Simulation summary

* Si(111), with one H on each top Si atom, etch step (*Si)SiHCl2 + H(g) → *Si• + SiH2Cl2(g) (H• breaking the last Si-Si back bond), 1.15 nm² cell: r2SCAN+rVV10 ZPVE correction to ΔE_rxn (separated products relative to separated reactants) 0.20 eV